Calculated properties

When tetragonal AgNaIn2S4 (I-42m) is calculated with r2SCAN, the calculated band gap is 1.38 eV.

We ran DD-RSH-CAM on monoclinic silica (P21) and found that its calculated band gap is 10.81 eV. In the lab, SiO2 (hexagonal, P3121) shows a band gap of 8.9 eV (direct).